DFT results

crystal; case; theory; remark; Al 2p3/2 binding energy (referenced to the vacuum level of the adsorbate-free surface, calibrated to one measured line) [eV]
clean α-Al2O3(0001) slab; "surface Al atom (bonded to 3 O, and to O of the adsorbate; 0.4 Å above the adsorbate-free surface's top heavy atom) beside adsorbed atomic O, at a coverage of 0.73/nm²"; HSE06 ΔSCF on r2SCAN+rVV10 geometries; its calibration, in a metal, may not carry over; 78.93